DFT results

At the rev-vdW-DF2 level, GaAlO₃ (space group R3c) (at 5 GPa) shows a m_e* of 0.33 m_e.
At the mBJ level, LuCuPI (space group P3m1) shows a m_e* of 0.48 m_e.
According to DFT (LDA), ScGe₂SbTe₅ (space group P3m1) (remark: doubtful) has a m_e* of 0.26 m_e.
According to LAK, ZnInGaTe₄ (space group C2) (+3% biaxial strain in the (001) plane) has a m_e* of 0.15 m_e.
At the DFT-PBEsol level, zinc-blende HfC (remark: doubtful: the gap is so narrow that the bands may be inverted) shows a m_e* of 0.47 m_e.
At the r2SCAN+D3(BJ) level, BiF3 (space group Pnma) shows a m_e* of 1.21 m_e.
According to DFT-PBE, NaAgCl₂ (space group P3m1) has a m_e* of 0.39 m_e.
At the mBJ level, hexagonal InGaO₃ (space group P6₃/mmc) (+1% biaxial strain in the (0001) plane) shows a m_e* of 0.31 m_e.
At the GLLB-SC level, BaSrTiSnO₆ (space group Pmmm) (at 2.5 GPa) shows a m_e* of 0.45 m_e.
According to rVV10, WCr₃O₁₂ (space group Pm) has a m_e* of 1.82 m_e.
According to DFT (LDA), Ag₃AsS₃ (space group R3c) (+1.5% uniaxial strain along [0001]) has a m_e* of 0.45 m_e.
According to DFT-PBE, Y₂GaAlO₆ (space group P-6m2) has a m_e* of 0.45 m_e.
According to LAK, Ba₄PdO₆ (space group R-3c) (+2.4% biaxial strain in the (10-10) plane, other dimensions held) (remark: doubtful) has a m_e* of 2.43 m_e.
At the DFT-PBEsol level, Ge₇Si₅ (space group R3) (remark: doubtful: the gap is so narrow that the bands may be inverted) shows a m_e* of 0.26 m_e.
At the DFT-PBE level, LiMnO₂ (space group P-1) (-1.5% biaxial strain in the (001) plane) shows a m_e* of 1.90 m_e.
At the BLYP+U level, Ce₂TiO₆ (space group P-3m1) (on the lattice of Ce2ZrO6) (remark: doubtful) shows a m_e* of 4.48 m_e.
According to SCAN, Mg₂ZnO₃ (space group P-3m1) (+1% biaxial strain in the (11-20) plane, other dimensions held) has a m_e* of 0.32 m_e.
At the r2SCAN+D3(BJ) level, ordered GaSe₀.₇₅S₀.₂₅ (space group P3m1) (-4.5% biaxial strain in the (0001) plane, other dimensions held) shows a m_e* of 0.47 m_e.
According to DFT-PBEsol, Na3AsS4 (space group P-421c) (on the lattice of Na3AsSe4) has a m_e* of 0.73 m_e.
At the AM05 level, TaVO5 (space group Cm) shows a m_e* of 3.41 m_e.
According to r2SCAN+rVV10, In₂ScAlN₄ (space group Cm) (+2% uniaxial strain along [100]) has a m_e* of 0.20 m_e.
At the DFT-PBE level, Sc2FeBiO6 (space group R3) (remark: doubtful) shows a m_e* of 3.85 m_e.
According to mBJ, Al2InGaO6 (space group P-6m2) (at 6 GPa) has a m_e* of 0.42 m_e.
At the DFT-PBE level, Cd₂ZnSe₃ (space group I-4m2) (+1% biaxial strain in the (001) plane) shows a m_e* of 0.06 m_e.
At the DFT (r2SCAN) level, TiSiO₄ (space group P2) (+3% shear strain between [100] and [001]) (remark: doubtful) shows a m_e* of 5.47 m_e.
According to DFT-PBE, InScO3 (space group R3c) has a m_e* of 0.39 m_e.
At the GFN1-xTB (tight binding) level, ordered W₀.₂₅Mo₀.₇₅S₂ (space group Imm2) (+1.5% uniaxial strain along [100]) shows a m_e* of 0.81 m_e.
At the DFT-PBEsol level, zinc-blende CdTe (space group F-43m) (at 2 GPa) shows a m_e* of 0.06 m_e. Experimentally, CdTe (F-43m) at ambient pressure has an electron mass of 0.095 m_e.
At the PBE+D3(BJ) level, SnGeSiN₄ (space group Pm) (+1% uniaxial strain along [100]) shows a m_e* of 0.30 m_e.
According to DFT (r2SCAN), Na2GeO3 (space group Cmc21) (at 20 GPa) has a m_e* of 0.43 m_e.
At the DFT-PBEsol level, TaSbO₅ (space group I4mm) shows a m_e* of 0.94 m_e.
At the DFT-PBEsol level, CrF₂ (space group P2₁/c) (+2.25% uniaxial strain along [100]) shows a m_e* of 2.56 m_e.